Computed values

Task: estimate the HSE06 with spin-orbit coupling where it matters, at 300 K result for Zn2Ti3O8 (P6_3mc).
Answer: HSE06 electron DOS mass 7.14 m_e